## hydroxylated m-ZrO₂(1̄11) surface (4.5 bridging OH/nm²), reaction O-H* + MoO2Cl2 → O-MoO2Cl* + HCl at a full inhibitor layer of aniline (bound by aniline + OH* → C6H6N* + H2O; 2.3 per nm²), 1.33 nm² cell
r2SCAN+rVV10 results
remark: not checked against measurements; the separated products may be too high
energy of the separated products relative to the separated reactants: -0.27 eV